Simulation summary

| Formula | Case | Method | Remark | Result |
|---|---|---|---|---|
| α-quartz SiO2(10-10) with 7.6 vicinal silanols per nm² | reaction O-H* + Si2Cl6 → O-Si(SiCl3)Cl2* + HCl (first ligand exchange; SiCl3 = trichlorosilyl), 1.31 nm² cell | transition-state theory on r²SCAN+rVV10 | this method missed its lab check on barriers | log10 of the reaction rate per free site (s⁻¹) from the gas phase at 1 Torr and 100 °C -1.8; log10 of the reaction rate per free site (s⁻¹) from the gas phase at 1 Torr and 200 °C -1.6; log10 of the reaction rate per free site (s⁻¹) from the gas phase at 1 Torr and 300 °C -1.4; log10 of the reaction rate per free site (s⁻¹) from the gas phase at 1 Torr and 400 °C -1.3; log10 k for the surface reaction of the adsorbed reactant (k in s⁻¹, 100 °C) 3.4; log10 k for the surface reaction of the adsorbed reactant (k in s⁻¹, 200 °C) 5.1 |
| Ge(100) (2×1) surface with two H per dimer, one on each dimer atom | reaction Ge-H* + TiCl4 → Ge-Cl* + TiHCl3 (ligand's swap with surface hydrogen), 1.28 nm² supercell | transition-state theory on RPBE//r²SCAN+rVV10 | not checked against measurements | log10 of the reaction rate per free site in s⁻¹ from the gas at 1 Torr and 100 °C -19.3; log10 of the reaction rate per free site in s⁻¹ from the gas at 1 Torr and 200 °C -15.0; log10 of the reaction rate per free site in s⁻¹ from the gas at 1 Torr and 300 °C -12.1; log10 of the reaction rate per free site in s⁻¹ from the gas at 1 Torr and 400 °C -10.1 |